Task: estimate the DFT-HSE06 result for a hole-induced peroxide defect (self-trapped holes, net charge +2) in underdense amorphous InGaZnO4 (5.53 g/cm³) (on atoms within a few Å of an O site at the VBM, initially bonded to Ga (1.84 Å), Zn (1.87 Å) and Zn (1.91 Å)) (remark: a learned potential made the glass; not checked against measurements, and a related check on crystals missed; one site in one model).
Answer: trap depth E_c − E_t (0/2+) 1.72 eV and trap level E_t − E_v (0/2+) 0.90 eV